Formula, Space group, System, Functional, Electron affinity [eV]
(010)-oriented ZnCs₂Cl₄ surface, Pnma, "top layer a half-occupied layer of Cl, then Cs₂ZnCl₂ and 2 Cl, from the bulk band edges", HSE06, 1.70